DFT results

La2Sc3Ga4 (space group P21/c); r2SCAN; mean La Bader volume 24.6 Å³; mean Sc Bader volume 13.6 Å³; mean Ga Bader volume 30.9 Å³
C8H8Cl2O6 (space group P21/c); r²SCAN+rVV10; mean C Bader volume 8.3 Å³; mean H Bader volume 2.6 Å³; mean O Bader volume 17.2 Å³; mean Cl Bader volume 26.9 Å³
BaRh2Ge2 (space group P21/c); r2SCAN; mean Ba Bader volume 26.7 Å³; mean Rh Bader volume 21.7 Å³; mean Ge Bader volume 19.5 Å³
Ag3In4 (space group P-3); r2SCAN; mean Ag Bader volume 21.1 Å³; mean In Bader volume 22.6 Å³
V2Cr4Zn3C3 (space group C2/c); r2SCAN; mean V Bader volume 9.7 Å³; mean Cr Bader volume 10.1 Å³; mean Zn Bader volume 16.2 Å³; mean C Bader volume 9.8 Å³
Zr2TaRh3 (space group Immm); r2SCAN; mean Zr Bader volume 14.0 Å³; mean Ta Bader volume 13.3 Å³; mean Rh Bader volume 21.4 Å³
CsGd2CuSeS3 (space group Cmcm); r²SCAN+rVV10; mean Cs Bader volume 33.1 Å³; mean Gd Bader volume 17.0 Å³; mean Cu Bader volume 13.6 Å³; mean Se Bader volume 37.9 Å³; mean S Bader volume 27.5 Å³
Cs2Li2SiS4 (space group P-1); r²SCAN+rVV10; mean Cs Bader volume 37.5 Å³; mean Li Bader volume 3.6 Å³; mean Si Bader volume 5.8 Å³; mean S Bader volume 36.2 Å³
CaNi2SiP (space group I4mm); r2SCAN; mean Ca Bader volume 12.1 Å³; mean Ni Bader volume 13.3 Å³; mean Si Bader volume 15.1 Å³; mean P Bader volume 19.0 Å³
LiScIn2Cl6 (space group Fm-3m); r²SCAN+rVV10; mean Li Bader volume 3.5 Å³; mean Sc Bader volume 9.4 Å³; mean In Bader volume 29.9 Å³; mean Cl Bader volume 28.6 Å³
Hf2Ni12P7 (space group P-6); r2SCAN; mean Hf Bader volume 12.8 Å³; mean Ni Bader volume 10.2 Å³; mean P Bader volume 13.9 Å³
HoMn6Ge6 (space group P6/mmm); r2SCAN; mean Ho Bader volume 14.7 Å³; mean Mn Bader volume 11.7 Å³; mean Ge Bader volume 17.2 Å³
MgTi2Mo (space group P4/mmm); r2SCAN; mean Mg Bader volume 8.4 Å³; mean Ti Bader volume 16.2 Å³; mean Mo Bader volume 28.4 Å³
SrAu5Si2 (space group Immm); r2SCAN; mean Sr Bader volume 18.5 Å³; mean Au Bader volume 22.5 Å³; mean Si Bader volume 13.2 Å³
BaCa2WN4 (space group Pmn21); r2SCAN; mean Ba Bader volume 27.1 Å³; mean Ca Bader volume 13.7 Å³; mean W Bader volume 13.1 Å³; mean N Bader volume 19.9 Å³
Zr4TaFe5 (space group P4/mmm); r2SCAN; mean Zr Bader volume 14.2 Å³; mean Ta Bader volume 15.4 Å³; mean Fe Bader volume 17.0 Å³
Ba3ZnGa (space group Cmcm); r²SCAN+rVV10; mean Ba Bader volume 37.2 Å³; mean Zn Bader volume 38.6 Å³; mean Ga Bader volume 43.1 Å³
CaAgSbTe3 (space group P21/m); r²SCAN+rVV10; mean Ag Bader volume 20.9 Å³; mean Ca Bader volume 15.4 Å³; mean Sb Bader volume 24.4 Å³; mean Te Bader volume 39.5 Å³
PdPtCu4 (space group F-43m); r2SCAN; mean Pd Bader volume 15.6 Å³; mean Pt Bader volume 18.3 Å³; mean Cu Bader volume 10.4 Å³
LiPO2F2 (space group C2/c); r2SCAN; mean Li Bader volume 3.1 Å³; mean P Bader volume 2.9 Å³; mean O Bader volume 20.0 Å³; mean F Bader volume 17.4 Å³
SrRh6Sn3Si (space group P-6m2); r2SCAN; mean Sr Bader volume 17.4 Å³; mean Rh Bader volume 18.2 Å³; mean Sn Bader volume 18.5 Å³; mean Si Bader volume 9.8 Å³
CsHgZnCl5 (space group C2/c); r²SCAN+rVV10; mean Cs Bader volume 36.8 Å³; mean Hg Bader volume 20.8 Å³; mean Zn Bader volume 12.6 Å³; mean Cl Bader volume 32.1 Å³
CsPdCl3 (space group Ibam); r²SCAN+rVV10; mean Cs Bader volume 36.0 Å³; mean Pd Bader volume 22.0 Å³; mean Cl Bader volume 30.1 Å³
HfZrP2S2 (space group Imm2); r2SCAN; mean Hf Bader volume 12.2 Å³; mean Zr Bader volume 12.4 Å³; mean P Bader volume 20.5 Å³; mean S Bader volume 20.9 Å³
Li2PbMgCl6 (space group R3); r2SCAN; mean Li Bader volume 3.8 Å³; mean Pb Bader volume 24.1 Å³; mean Mg Bader volume 5.7 Å³; mean Cl Bader volume 31.5 Å³
CaZn4Ga3 (space group P4/mmm); r2SCAN; mean Ca Bader volume 14.4 Å³; mean Zn Bader volume 17.3 Å³; mean Ga Bader volume 20.6 Å³
Zn3Ga (space group I4/mmm); r2SCAN; mean Zn Bader volume 14.6 Å³; mean Ga Bader volume 16.6 Å³
SrPuI6 (space group C2/c); r²SCAN+rVV10; mean Sr Bader volume 20.3 Å³; mean Pu Bader volume 20.9 Å³; mean I Bader volume 52.6 Å³
Ca4Sb6O19 (space group I23); r2SCAN; mean Ca Bader volume 13.5 Å³; mean Sb Bader volume 8.8 Å³; mean O Bader volume 15.0 Å³
WMnPd14 (space group P4/mmm); r2SCAN; mean W Bader volume 13.6 Å³; mean Mn Bader volume 10.5 Å³; mean Pd Bader volume 15.3 Å³
LaMg7Cu5 (space group Imm2); r2SCAN; mean La Bader volume 25.7 Å³; mean Mg Bader volume 9.0 Å³; mean Cu Bader volume 29.2 Å³
Sr5In2P6 (space group Pbam); r²SCAN+rVV10; mean Sr Bader volume 19.2 Å³; mean In Bader volume 21.7 Å³; mean P Bader volume 33.6 Å³